According to HSE12s, FeCd2Ag (space group P4/mmm) (+1% biaxial strain in the (001) plane) has a total magnetic moment per atom of 0.84 μ_B/atom.
According to DFT (PBEsol), rhombohedral Ra2LaBiO6 (space group R-3, rhombohedral) has an electron band mass of 0.47 m0.
According to HSE12s, tetragonal NbRuCo2 (space group P4/mmm, tetragonal) (at the lattice parameters of VRuCo2) (remark: doubtful) has a min. optical phonon freq. at Γ (imag. as negative) of 230.1 cm⁻¹.
At the PET-OMat-S (machine-learned potential) level, Th3P4-type zirconium(IV) nitride (+1% (001) biaxial strain) shows a min. optical phonon freq. at Γ (imag. as negative) of 114.6 cm⁻¹.
At the rVV10 level, monoclinic ordered Si0.5Ge0.5S2 (space group P2_1, monoclinic) shows an E_f of -0.58 eV per atom.
At the DFT (r2SCAN) level, cubic Ba2RuH6 (space group Fm-3m, cubic) shows a calculated minimum direct band gap of 2.386 eV.
At the optB88-vdW level, orthorhombic Pd2B (space group Pnnm, orthorhombic) (-3.6% (100) biaxial strain) shows a density of electronic states g(E) within roughly 0.2 eV on either side of the Fermi level of 0.270 states/eV per atom, a strain energy of 15.53 meV/atom and a ⟨σ_∥⟩ (tension positive) of -5.569 GPa.
According to LDA+SOC, TaPdS2 (space group P-6m2) (on the lattice of VPdS2) has a density of electronic states g(E) within roughly 0.2 eV on either side of the Fermi level of 0.379 states/eV per atom and a mean Fermi velocity ⟨v_F⟩ of 4.557 10⁵ m/s.
At the M06 level, trigonal Ba2SrAs2 (space group P-3m1, trigonal) (-0.75% (0001) biaxial strain) shows a calculated energy band gap of 1.69 eV.
According to DFT (PBEsol), Hf2N2Se (space group P63/mmc) has an elastic-constant Debye temperature T_D of 368.5 K.
According to optB88-vdW, monoclinic RbAg2AuS2 (space group C2/m, monoclinic) (+1.6% (010) biaxial strain) (remark: doubtful: it relaxed to a cell whose proportions differ from the given one's by over 8%) has an atomic volume of 28.1 Å³ per atom.
According to DFT (PBEsol), cubic CrPt3 (space group Pm-3m, cubic) (at the lattice parameters of CrAu3) has a density of electronic states g(E) within roughly 0.2 eV on either side of the Fermi level of 1.546 states/eV per atom, a mean Fermi velocity ⟨v_F⟩ of 2.572 10⁵ m/s, a spin polarisation near the Fermi level of 55.05 % and a maximum spin magnetic moment on a single atom of 2.959 μB. As measured, unstrained CrPt3 (Pm-3m) has an ordered moment of 2.22 μB (for Cr, 300 K, ordered alloy).
According to DFT (r2SCAN), monoclinic Y4ZrScZn6 (space group C2/m, monoclinic) (remark: without LO-TO splitting) has an ω_max(Γ) of 191 cm⁻¹.
According to DFT (PBEsol), Au5Cu (space group Pmmm) has an atomic volume of 16.1 Å³ per atom.
At the r²SCAN+rVV10 level, tetragonal RhPd (space group P4/mmm, tetragonal) shows an atomic volume of 14.2 Å³ per atom.
According to LAK, orthorhombic CrTiHfN3 (space group Imm2, orthorhombic) has a total magnetic moment per atom of 0.37 μ_B/atom.
According to SevenNet-l3i5 (machine-learned potential), LaYAl2 (space group Amm2) has a G_VRH of 13.48 GPa, a Young's modulus E in the Hill approximation of 37.03 GPa, a ν_H of 0.373, a longitudinal sound speed in the polycrystalline material of 3.959 km/s, a transverse sound velocity v_t of the polycrystalline aggregate of 1.781 km/s and an elastic-constant Debye temperature T_D of 198.1 K.
At the DFT (r2SCAN) level, orthorhombic CdPb2S3 (space group Immm, orthorhombic) (+1.6% (001) biaxial strain, out-of-plane dimension fixed) shows a strain energy of 5.460 meV/atom and a ⟨σ_∥⟩ (tension positive) of 2.145 GPa.
At the DFT (r2SCAN) level, trigonal RbGeO6I (space group P312, trigonal) (remark: without LO-TO splitting) shows an ω_max(Γ) of 714 cm⁻¹.
At the AM05 level, hexagonal La3Al4Ge2 (space group P-62m, hexagonal) shows a density of electronic states g(E) within roughly 0.2 eV on either side of the Fermi level of 0.362 states/eV per atom.
According to r²SCAN+rVV10, rhombohedral RuMn (space group R-3m, rhombohedral) (at the lattice parameters of NiMn) has a density of electronic states g(E) within roughly 0.2 eV on either side of the Fermi level of 1.451 states/eV per atom and a mean Fermi velocity ⟨v_F⟩ of 3.457 10⁵ m/s.
According to r²SCAN+D3(BJ), Ti2VCu (space group P42/mmc) has a density of electronic states g(E) within roughly 0.4 eV on either side of the Fermi level of 0.959 states/eV per atom.
According to B1WC, rhombohedral Sc3InYN5 (space group R3m, rhombohedral) has a calculated minimum direct band gap of 2.394 eV.
According to DFT (PBEsol), Zn3CdSTe3 (space group Cm) (remark: doubtful) has an ε_s of 11.5.
According to DFT (PBEsol), tetragonal Nb2Ag (space group P4/nmm, tetragonal) has a bulk resistivity at room temperature of 29.8 uOhm cm.
At the DFT (r2SCAN) level, orthorhombic LaLuAg2Cu2Zn6 (space group Imm2, orthorhombic) (+0.8% (010) biaxial strain) shows a longest Lu bond length in the first coordination shell of 3.021 Å and a relative change in the (010) interplanar spacing of -0.636 %.
At the DFT (LDA) level, tetragonal Mg2AgGaSe4 (space group I-42m, tetragonal) (+1.12% [100]/[001] shear strain) shows a calculated energy band gap of 1.22 eV.
According to DFT (PBEsol), Ba4PbO5 (space group I4) (+3% biaxial strain in the (001) plane) has an atomic volume of 20.8 Å³ per atom.
At the DFT (r2SCAN) level, tetragonal Y3Ru2Pt (space group P4/mmm, tetragonal) shows a density of electronic states g(E) within roughly 0.2 eV on either side of the Fermi level of 0.373 states/eV per atom, a direction-averaged Drude plasma frequency of 4.645 eV, a Drude plasma energy ħω_p along the c axis of 5.398 eV, a direction-averaged ρλ of 16.29 10⁻¹⁶ Ω m², an ab-plane ρ × λ of 18.51 10⁻¹⁶ Ω m² and a (ρλ)_c of 13.13 10⁻¹⁶ Ω m².
At the DSH level, tetragonal Mg2CuAlSe4 (space group I-42m, tetragonal) shows a calculated energy band gap of 3.62 eV.
At the EAM (force field) level, tetragonal Zr8CoNi3 (space group P422, tetragonal) shows a bulk modulus B of 124 GPa.
At the hybrid DFT (HSE06) level, tetragonal K2CdSiTe4 (space group I-42m, tetragonal) shows a calculated energy band gap of 1.91 eV.